How well do first-principles methods describe tetragonal PbTiO3?

### C11
| source | value | notes |
|---|---|---|
| PBE | 174.8 GPa | calculated |
| rev-vdW-DF2 | 244.2 GPa | calculated |
| r²SCAN | 220 GPa | calculated |
| PBEsol | 249.8 GPa | calculated |
| PET-MAD-S 1.6+D3(BJ) (machine-learned potential) | 238.5 GPa | calculated |
| MACE-MPA-0 (machine-learned potential) | 164.3 GPa | calculated |
| PBE+U | 178.4 GPa | calculated |
| LDA | 278 GPa | calculated |
| PET-OMAD-S (machine-learned potential) | 228.6 GPa | calculated |
| expt. | 235 GPa | single crystal, Brillouin scattering |